Computed values

Q: What does HSE06 give for CrO2Rb [I-42d]?
A: The calculated energy band gap is 1.3 eV.